Mg2LaPt2 (space group I4/mmm, #139), (100) surface plane, 6.1 Å thick
functional: DFT (PBEsol)
work function φ: 3.60 eV

MnNi14As (space group P4/mmm), neutral Ni vacancy (site 3 of 5), 32-atom cell, from the pure elements
functional: r²SCAN+rVV10
remark: doubtful: it includes the strain energy of another functional's geometry
energy of formation: 1.83 eV